Simulation summary

We ran ωB97X-D3(BJ) on gaseous In(OH)(Me-amd)2⁺ (doublet, cation of: bis(N,N'-dimethylacetamidinato)(hydroxo)indium) and found that its largest N-In-O angle is 137 degrees.